Computed values

* the reaction Mo((CH3)3CN)2(N(CH3)2)2* → Mo((CH3)3CN)(N(CH3)2)2* + (CH3)3CN* on Mo(110) precovered with 9.1 O per nm², 1.75 nm² cell: harmonic transition-state theory on r²SCAN+rVV10//rev-vdW-DF2 (remark: the same calculation in rev-vdW-DF2 missed its lab check on clean surfaces' barriers) log10 of the reverse reaction rate per site in s⁻¹ at unit coverages and 300 °C -13.9, log₁₀ of the reaction probability per gas-surface collision at 300 °C, without blocking by the layer 0.0